DFT results

Task: estimate the r²SCAN result for the hafnium tantalum indium carbide Hf₂TaInC₂ (#194).
Answer: elastic constant (C11) 352 GPa, elastic constant (C12) 81.3 GPa, elastic constant (C13) 99.1 GPa, elastic constant (C33) 296 GPa and elastic constant (C44) 117 GPa

Q: What does r2SCAN+rVV10 give for the calcium lanthanum protactinium selenide Ca₂LaPaSe₆ (#146)?
A: The calculated least direct gap with spin-orbit coupling is 1.72 eV.